Crystal, Space group, System, Method, Remark, Result
dissociation of adsorbed cyclo[CH(SiI₃)CHCHCHCH] into adsorbed Cp and adsorbed SiI₃ on Ru/Si-terminated CsCl-type RuSi(110), -, -, rev-vdW-DF2, -, "Si–C distance in the transition state, breaking bond 2.51 Å; imaginary frequency of the transition state (magnitude, rigid slab) 76 cm⁻¹; net Bader charge of the adsorbate at the transition state -0.49 e; change in forward activation energy on including zero-point energy -0.06 eV"
wurtzite aluminum nitride, P6₃mc, "(B_Al + O_N) complex, in the q = +1 charge state", DFT-r2SCAN, such values missed their lab check, "initial-state N 1s BE shift vs. pristine bulk (one atom at 2.1 Å from the defect center, lower-valued of 2 distinct environments there) 1.27 eV; mean N 1s BE shift vs. defect-free bulk in the initial-state approximation (2 atoms 2.1 Å from the defect centre, higher-valued of 2 groups at this distance) 1.35 eV; N 1s ΔBE (initial state, defective minus perfect crystal, 2-atom average at 3.8 Å from the defect center) 0.37 eV; N 1s ΔBE (initial state, defective minus perfect crystal, 2-atom average at 4.1 Å from the defect center) 0.34 eV"
non-crystalline InGaZnO₄ with 6.9 surface OH per nm², -, "reaction O-H* + O-AlMe(OiPr)* → (O)2Al(OiPr)* + CH4 (later ligand exchange; following O-H* + AlMe2(OiPr) → O-AlMe(OiPr)* + CH4; the grafted Al is bonded to two O of the surface), slab model with a 1.16 nm² lateral cell", transition-state theory on rev-vdW-DF2//r2SCAN+rVV10, r2SCAN+rVV10 missed its lab check on barriers; one patch of a glass that a learned potential made, "log10 of the rate coefficient for crossing the barrier, in s⁻¹, at 100 °C -14.9; log10 of the rate coefficient for crossing the barrier, in s⁻¹, at 200 °C -9.1; log10 of the rate coefficient for crossing the barrier, in s⁻¹, at 300 °C -5.4; log10 of the rate coefficient for crossing the barrier, in s⁻¹, at 400 °C -2.7"
β-silicon nitride, -, "As_N, charge -3, spin 1/2, on the N site with 3 Si at a mean 1.74 Å, about C1 symmetry, nucleus: Si with 4 N at 1.71 to 1.75 Å, 5.29 Å from the atom with the most spin", r2SCAN on HSE06 geometries, this charge is never the stable one, atomic spin population (Voronoi partitioning) 0.004 electrons
"Mo(110)-(2×1)-O (θ = 1/2, 3-fold hollow sites)", -, "C atom (in C3H9Si; bonded to 3 H and Si; one of 3 alike) of reacted SiHMe3 (split into C3H9Si (on O) and H (on Mo)), 0.89 nm⁻² coverage", r2SCAN on r2SCAN+rVV10 geometries, other products may be lower, "C Bader charge (ground state) -0.77 e; Q_Bader of C (final state, incl. core-hole charge) -1.42 e; Bader electrons gained by the adsorbate upon core-hole creation (overestimates the charge transfer) 0.20; full span of initial-state C 1s XPS shifts within the set of like atoms (highest − lowest) 0.14 eV"
hydroxylated α-quartz SiO₂(0001) (9.7 geminal silanols/nm²) after adsorption of 4.2 HF/nm², -, "reaction HF(g) → HF(surface, split or whole), periodic surface cell, 1.44 nm² in area", HSE06//r2SCAN+rVV10, "not checked against measurements; a rebuilt layer, which a real surface needn't reach", "ΔEr averaged over coverage from 0 to this value -0.64 eV; coverage-averaged reaction energy, 2.8 nm⁻² → this coverage -0.62 eV"
gas-phase dissociation TaCl2(OEt) → TaCl(OEt) + Cl, -, -, B2GP-PLYP-D3(BJ)//ωB97X-D3(BJ), not checked against measurements; a ground state's spin is unsure, bond dissociation energy D_0 4.77 eV
gaseous Mn(O2CH)2, -, name: bis(formato)manganese, ωB97M-V//ωB97X-D3(BJ), not checked against measurements; a ground state's spin is unsure, EA_ad 0.44 eV; anion VDE 1.55 eV
diamond (carbon), -, Be_C, DFT-r2SCAN, this charge state isn't settled, "r_min(Be–C), charge state q = 0 1.60 Å; displacement of Be from the lattice site in charge state 0 0.15 Å"
O-substitutional F in freestanding ML SnO, -, -, rev-vdW-DF2, such values missed their lab check, (0/+1) CTL above the VBM 1.81 eV; (0/+1) CTL below the CBM 1.24 eV; (+1/0) charge transition level relative to the vacuum level -3.78 eV; (-1/0) CTL above the VBM 2.49 eV; (-1/0) CTL below the CBM 0.56 eV; (0/-1) charge transition level relative to the vacuum level -3.09 eV
"calcium- and hafnium-codoped wurtzite AlN, with 25% and 25% of cation sites occupied, respectively", -, "σ = 0, single SQS configuration, Al₂₄Ca₁₂Hf₁₂N₄₈", DFT-PBEsol, -, longitudinal sound velocity v33^D 5.98 km s⁻¹
m-hafnium oxide, -, "(F_O + F_O) complex, ground-state configuration in each charge state", DFT-r2SCAN, not checked against measurements, "lowest principal value of the force dipole tensor at defect charge q = 0 (positive when it dilates the crystal) -8.5 eV; intermediate principal elastic dipole component, charge 0 (sign convention: positive = expansive) 0.6 eV; maximum eigenvalue of the elastic dipole tensor Pij for q = 0 (positive = expansive) 2.3 eV"
gaseous TiF2(OH)2⁺, -, "doublet, cation of: difluorodihydroxotitanium", ωB97X-D3(BJ), -, min. Hirshfeld spin pop. per OH ligand 0.05; highest hydroxo-ligand spin population (Hirshfeld) 0.95
intermediate minimum on the potential energy surface for the gas-phase ligand exchange TaCl₅ + AlI₃ → TaCl₄I + AlClI₂, -, "S = 0, new bonds formed and old bonds not yet broken", ωB97X-D3(BJ), -, separation of the aluminum and chlorine atoms between which the reaction forms a bond 2.24 Å; Al–Cl Mayer BO (bond made in the reaction) 0.74
rhombohedral germanium telluride, -, "Re_Ge, under the most favourable growth conditions for the dopant, Δμ_Re = -0.41 eV and Δμ_Ge = 0 eV relative to the elemental phases", r2SCAN+rVV10 with HSE06 band edges, not checked against measurements, defect formation energy of the +2 charge state for EF at the valence band edge 2.48 eV; defect formation energy of the +1 charge state for EF at the valence band edge 2.71 eV; defect formation energy of the 0 charge state for EF at the valence band edge 3.03 eV; defect formation energy of the -1 charge state for EF at the valence band edge 3.52 eV; formation energy (EF = Eg/2) 3.03 eV
non-crystalline Al₂O₃ carrying 7.2 OH per nm² of surface, -, "Zn atom (in C2H5Zn; bonded to C, and to 3 O of the surface) of reacted ZnEt2 (split into C2H5Zn (on O) and C2H5 (on Al)), 0.45 nm⁻² coverage", r2SCAN on r2SCAN+rVV10 geometries, "one small patch, and a learned potential made the glass; the surface is metastable, as it has a lower form; other products may be lower", "Zn Bader charge (ground state) 1.08 e; Q_Bader of Zn (final state, incl. core-hole charge) 1.66 e; Bader electrons gained by the adsorbate upon core-hole creation (overestimates the charge transfer) 0.22"
SiCl₃CH₃(a) → SiCl₂CH₃(a) + Cl(a) on the Cu(111) facet, -, -, harmonic transition-state theory on RPBE//rev-vdW-DF2, "the reactant is unbound in this method, so this means little", log10 of the forward rate constant in s⁻¹ at 200 °C -1.9; log10 of the forward rate constant in s⁻¹ at 300 °C 0.6; log10 of the forward rate constant in s⁻¹ at 400 °C 2.4
gas-phase reaction Zn(NEt2)2 → Zn(NHEt)(NEt2) + C2H4, -, -, transition-state theory on r2SCAN-D4//PBE0-D3(BJ), not checked against measurements, log10 of the high-pressure-limit rate constant in s⁻¹ at 200 °C -14.4; log10 of the high-pressure-limit rate constant in s⁻¹ at 300 °C -9.4; log10 of the high-pressure-limit rate constant in s⁻¹ at 400 °C -5.9
Ti2GaN, P63/mmc, -, r2SCAN + Boltzmann transport with electron-phonon scattering, this method missed its lab check on Hall coefficients for a constant mean free path, "initial slope dρ_H/dB of the ordinary Hall resistivity for B ∥ a at 295 K (negative if electron-like) -4.59 ×10⁻¹⁰ m³/C; 295 K low-field ordinary Hall coefficient (B along c, electrons negative, holes positive) -2.08 ×10⁻¹⁰ m³/C; ordinary RH at 295 K (low-field limit, directional average, negative if electron-like) -3.76 ×10⁻¹⁰ m³/C; lattice-scattering-limited Hall mobility at 295 K based on averages over directions 17 cm²/(V s)"
amorphous In-Zn oxide (In:Zn = 1:1), -, "Zn atom (bonded to 5 O at 1.93 to 2.13 Å), defect-free, quenched sample 3", LAK on r2SCAN geometries, such values missed their lab check; a learned potential made the glass, ⁶⁷Zn quadrupolar coupling constant C_Q 9.2 MHz
gaseous Hf(NMe2)4(NH3), -, -, PBE0-D3(BJ), -, dipole moment μ 3.81 D; HOMO eigenvalue -5.15 eV; calculated energy difference between the LUMO and the HOMO 4.55 eV; ZPE correction to the electronic energy 950.9 kJ/mol; standard entropy S° at 298 K 677 J/(mol K); harmonic wavenumber of the strongest infrared band 2950 cm⁻¹
(111) face of bare silver, -, "ordered monolayer of the thiol C11H24S (R-SH → RS* + ½ H2, R = undecyl), 4.63 molecules per square nanometre, with 1 in the computational cell", rev-vdW-DF2, this kind of calculation missed its lab check; without the metal adatoms that real thiolates bind; such tilts were far too large, tail tilt angle θ from the surface normal 37 deg
the gas-phase dissociation IrCl(OH) → IrCl + OH, -, -, r2SCAN-D4//ωB97X-D3(BJ), not checked against measurements, bond dissociation energy D_0 3.98 eV
two-atom system of uncharged S and Bi in free space, -, "lowest potential curve found, separated-atom asymptote set to zero", scalar-relativistic MP2, "not checked against measurements; less sure, as one determinant describes the pair poorly", E_int at R = 0.5 Å 1929.0 eV